{"compound": "diamond cubic Si", "space_group": "Fd-3m", "system": "vacancy of Si next to interstitial H, charge 0, spin 1/2, about Cs symmetry, nucleus: Si with 3 Si at 2.34 Å, with the most spin", "method": "hybrid DFT (HSE06)", "local spin population from Voronoi analysis [electrons]": 0.520, "PAW-sphere s spin population of the atom [electrons]": 0.036, "PAW-sphere p spin population of the atom [electrons]": 0.184, "Nd↑ − Nd↓ in the atom's PAW sphere [electrons]": -0.002}
{"compound": "4H-carborundum", "space_group": "P63mc", "system": "N_i-N_i associate, 4H polytype, charge +1, spin 1/2, about C1 symmetry, nucleus: Si with 4 C at 1.85 to 1.90 Å, 2.77 Å from the atom with the most spin", "method": "hybrid DFT (HSE06)", "remark": "this charge is never the stable one", "local spin population from Voronoi analysis [electrons]": 0.064, "PAW-sphere s spin population of the atom [electrons]": 0.011, "PAW-sphere p spin population of the atom [electrons]": 0.040, "Nd↑ − Nd↓ in the atom's PAW sphere [electrons]": 0.008}
{"compound": "beta-Si3N4", "space_group": "P63/m", "system": "Si on N's site next to a vacancy of N, charge -1, spin 1/2, on the N site with 3 Si at a mean 1.74 Å and the N site with 3 Si at a mean 1.74 Å, about C1 symmetry, nucleus: Si with 2 N at 1.77 Å and 2 Si at 2.17 to 2.48 Å, 3.1 Å from the atom with the most spin", "method": "PBEsol on HSE06 geometries", "remark": "this charge is never the stable one", "local spin population from Voronoi analysis [electrons]": 0.073}
{"compound": "alpha-quartz silicon(IV) oxide", "space_group": "P3221", "system": "As_Si-H_i associate, charge -1, spin 1/2, about C1 symmetry, nucleus: Si with 4 O at 1.58 to 1.63 Å, 2.94 Å from the atom with the most spin", "method": "r²SCAN on HSE06 geometries", "remark": "this charge is never the stable one", "local spin population from Voronoi analysis [electrons]": 0.010}
{"compound": "monoclinic HfO2", "space_group": "P21/c", "system": "interstitial Ta, charge -2, spin 1/2, about C1 symmetry, nucleus: Hf with 7 O at 2.04 to 2.28 Å, 3.5 Å from the atom with the most spin", "method": "DD-PBE0 on HSE06 geometries", "remark": "this charge is never the stable one", "local spin population from Voronoi analysis [electrons]": 0.022}